DFT results

Zn2SeS (Cm, no. 8) by DFT-PBEsol -> calculated band gap 1.59 eV
GaInAs2 (P1, no. 1), neutral arsenic vacancy (V_As) (site 2 of 6), 24-atom cell, from the pure elements by MACE-MPA-0+D3(BJ) (machine-learned potential) -> E_form 2.22 eV
CrCS (Pmn21, no. 31), (100)-oriented surface, 7.2 Å film by DFT-PBEsol (remark: doubtful) -> E_surf 1.05 J/m²
GaP, (10-10) film, about 10 Å thick, with Sb for the outermost P by AM05 (remark: doubtful) -> work function Φ 3.59 eV
SnZrS2Se2 (Pm, no. 6), 2D slab, 2 layers by DFT (LDA) -> electronic density of states near the Fermi level (within about 0.2 eV) 0.188 states/eV per atom
MoWC (P21212, no. 18), (001)-oriented surface, 6.0 Å film by DFT (r2SCAN) -> electronic density of states near the Fermi level (within about 0.2 eV) 0.644 states/eV per atom
CuAl (R-3m, no. 166), cadmium dopant on an aluminum site (Cd_Al), 1 in 16 by DFT-PBE (remark: doubtful: it includes the strain energy of another functional's geometry) -> energy of substitution 0.91 eV
PdCoFe2 (P4/mmm, no. 123), aluminum dopant on an iron site (Al_Fe), 1 in 16 by PET-OMat-S (machine-learned potential) -> energy of substitution -1.46 eV
GaIn2Te2Se (P3m1, no. 156), neutral tellurium on the gallium site (Te_Ga), 24-atom cell by DFT-PBEsol -> electronic density of states near the Fermi level (within about 0.4 eV) 0.436 states/eV per atom
Ga4P3As (Amm2), neutral P vacancy (site 1 of 2), 32-atom cell by DFT-PBE -> average outward relaxation of the first-neighbor shell around the defect -0.146 Å, greatest distance moved by any host atom 0.787 Å
TaInSe2 (P-6m2), (11-20) surface, 6.8 Å film by DFT-PBE -> work function Φ 4.42 eV
Fe2AsI (P4mm, no. 99) by rev-vdW-DF2 -> C13 18.83 GPa, C33 52.04 GPa, C44 21.07 GPa, maximum atom-resolved spin moment 2.243 Bohr magnetons, Poisson's ratio (Hill) 0.252
HfSn2SiO8 (C2) by DFT-PBE -> mixing enthalpy with respect to C2 HfSi3O8 and C2 HfSn3O8 17.61 meV per atom
ZnScSi (P-6m2, no. 187), neutral boron in an interstitial position (B_i), 36-atom cell by DFT (r2SCAN) -> electronic density of states near the Fermi level (within about 0.4 eV) 0.414 states/eV per atom
HfGeSn2O8 (I-4m2, no. 119) by DFT-PBEsol -> electron band mass 0.16 m₀
TiZrSi2 (Pmn21, no. 31), (100)-oriented surface, 7.4 Å film by DFT-PBEsol -> electronic density of states near the Fermi level (within about 0.2 eV) 0.604 states/eV per atom
Al4GaAs5 (Imm2, no. 44), (100)-oriented surface, 4.0 Å film by DFT-PBE (remark: doubtful: it includes the strain energy of another functional's geometry) -> E_surf 0.55 J/m²
TiS (P63/mmc), (10-10) surface, 5.6 Å film by DFT-PBE -> work function Φ 3.69 eV
Zr3HfPb4S12 (Pm, no. 6) by DFT (LDA) -> atomic volume 22.2 Å^3/atom
V2CaO6 (C2/m, no. 12), (010)-oriented surface, 5.5 Å film by PET-OMat-S (machine-learned potential) -> E_surf 0.35 J/m²
Mo2WTa (Cmm2, no. 35), (010)-oriented surface, 4.6 Å film by DFT-PBE -> average nearest-neighbor distance 2.585 Å, slab thickness d between the centres of the outermost atoms 2.384 Å, minimum atomic pair distance r_min 2.504 Å
FeAl3Co4 (Im-3m, no. 229), neutral cobalt vacancy (V_Co), 32-atom cell by DFT (r2SCAN) -> electronic density of states near the Fermi level (within about 0.4 eV) 0.475 states/eV per atom, spin polarisation near the Fermi level 0.97 %, total spin magnetic moment of the cell 21.29 Bohr magnetons, maximum atom-resolved spin moment 2.885 Bohr magnetons
TlF-I by DFT (LDA) -> electron band mass 0.34 m₀
Al3Ga4Sb7 (R3m, no. 160), neutral antimony on the gallium site (Sb_Ga) (site 4 of 4), 42-atom cell by DFT (r2SCAN) (remark: doubtful) -> total spin magnetic moment of the cell 0.222 Bohr magnetons, maximum atom-resolved spin moment 0.023 Bohr magnetons